We ran HISS on a missing As atom near the interface of Al2O3 on In0.5Ga0.5As(001) terminated by cations (7.9 Å into the In0.5Ga0.5As from interface 1, the upper cation-terminated (001) face of In0.5Ga0.5As against Al2O3, at a site bonded to 2 Ga + 2 In) (remark: one site in one model; one charge is only metastable; the same calculation in HSE06 missed its lab check) and found that its defect transition level (+1/0) above E_V of In0.5Ga0.5As is 0.97 eV.